At the HISS level, monoclinic Zn4Mg2S2TeSe3 in C2 (remark: doubtful: it includes the strain energy of another functional's geometry) shows a mixing enthalpy with respect to Imm2 MgZn2SSe2 and Imm2 MgZn2STe2 of 0.715 meV/atom.